Simulation summary

Task: estimate the CCSD(T)//ωB97X-D3(BJ) result for dissociative ionization of gaseous B(NCO)₃ by electron impact to give B(NCO)₂ + NCO⁺ + 2 e⁻ (remark: not checked against measurements).
Answer: thermochemical threshold energy at 0 K 17.35 eV